Simulation summary

orthorhombic Nb2 Si6 Ta1 in C222, no. 21 by r²SCAN => absorption cross section per unit volume of a small sphere in water from 400 to 700 nm 6.8 μm²/μm³, absorption cross section per unit volume of a small sphere in water from 700 to 1350 nm 3.2 μm²/μm³
tetragonal As3 Au1 La2 Ni4 in P-4m2, no. 115 by r²SCAN => absorption cross section per unit volume of a small sphere in water from 400 to 700 nm 18 μm²/μm³, absorption cross section per unit volume of a small sphere in water from 700 to 1350 nm 6.6 μm²/μm³
monoclinic Au1 Ga8 Pd2 in C2/m, no. 12 by r²SCAN => absorption cross section per unit volume of a small sphere in water from 400 to 700 nm 9.2 μm²/μm³, absorption cross section per unit volume of a small sphere in water from 700 to 1350 nm 2.7 μm²/μm³
orthorhombic La2 Se5 Sn1 in Pbam, no. 55 by r²SCAN+rVV10 => absorption cross section per unit volume of a small sphere in water from 400 to 700 nm 6.8 μm²/μm³, absorption cross section per unit volume of a small sphere in water from 700 to 1350 nm 3.3 μm²/μm³